rev-vdW-DF2 gives BiFeO3 [P4mm, No. 99] (-0.8% (001) biaxial strain) an ε_zz (z normal to the (001) plane) of 1.014 %.
DFT (PBE) gives WMoCuAl5 [P4/mmm, No. 123] (-1.6% (001) biaxial strain) (remark: doubtful) an ε_zz (z normal to the (001) plane) of 0.662 %.
DFT (PBE) gives Ba2TiSnO6 [P4/mmm, No. 123] (-2% (001) biaxial strain) an ε_zz (z normal to the (001) plane) of 1.510 %.
r2SCAN meta-GGA predicts that Ge9Si [I-4m2] (+2.4% biaxial strain in the (001) plane) has an ε_zz (z normal to the (001) plane) of -1.754 %.
DFT (PBE) gives ZrTiN2 [P4/mmm] (-2.4% biaxial strain in the (001) plane) an ε_zz (z normal to the (001) plane) of 1.242 %.
DFT-LDA predicts that WO3 [P4/nmm, No. 129] (+1.6% (001) biaxial strain) has an ε_zz (z normal to the (001) plane) of -1.090 %.
r2SCAN meta-GGA gives Cd2HgS3 [I-4m2, No. 119] (-2% (001) biaxial strain) an ε_zz (z normal to the (001) plane) of 2.982 %.
DFT (PBE) predicts that CoPtAl2 [P4/mmm, No. 123] (+2% (001) biaxial strain) has an ε_zz (z normal to the (001) plane) of -2.171 %.
DFT (PBEsol) gives Ba2CaWS6 [I4/m, No. 87] (-2% (001) biaxial strain) an ε_zz (z normal to the (001) plane) of 1.505 %.
DFT (PBE) gives Fe2Pt3Pd3 [P4mm] (-1.5% biaxial strain in the (001) plane) an ε_zz (z normal to the (001) plane) of 1.877 %.
DFT (PBEsol) predicts that α-LiFeO2-type LiInO2 (-2.4% (001) biaxial strain) has an ε_zz (z normal to the (001) plane) of 4.846 %.
DFT (PBEsol) predicts that CrWVO6 [P-421m, No. 113] (+2.4% (001) biaxial strain) has an ε_zz (z normal to the (001) plane) of -1.907 %.